DFT results

Task: estimate the DD-PBE0 on HSE06 geometries result for a Si interstitial (Si_i) in 4H-silicon carbide (P63mc, no. 186) (4H polytype, charge +1, spin 1/2, about C1 symmetry, nucleus: Si with 4 C at 1.87 to 1.89 Å, 2.93 Å from the atom with the most spin) (remark: this charge is never the stable one; probably depends on the cell's size; sensitive to the k-mesh; rough, as it's sensitive to the k-mesh; the isotropic part lacks core polarization).
Answer: Fermi-contact hyperfine coupling a for silicon-29 -40.8 MHz and anisotropic part b of the silicon-29 hyperfine interaction (where A∥ = a + 2b) -1.20 MHz

Task: estimate the DD-PBE0 on HSE06 geometries result for the Ge-Cu pair (Ge_Si–Cu_i) in silicon (charge 0, spin 1/2, about C2v symmetry, nucleus: Si with 4 Si at 2.35 to 2.36 Å, 4.8 Å from the atom with the most spin, mean of 2 alike) (remark: probably depends on the cell's size; the isotropic part lacks core polarization).
Answer: Fermi-contact hyperfine coupling a for silicon-29 -56.2 MHz and anisotropic part b of the silicon-29 hyperfine interaction (where A∥ = a + 2b) -1.80 MHz

Task: estimate the r2SCAN on HSE06 geometries result for the B-H pair (B_Si–H_i) in hafnon (hafnium silicate) (charge +1, spin 1/2, about C1 symmetry, nucleus: Si with 4 O at 1.62 to 1.63 Å, 3.2 Å from the atom with the most spin) (remark: the isotropic part lacks core polarization).
Answer: Fermi-contact hyperfine coupling a for silicon-29 1.84 MHz and anisotropic part b of the silicon-29 hyperfine interaction (where A∥ = a + 2b) -0.32 MHz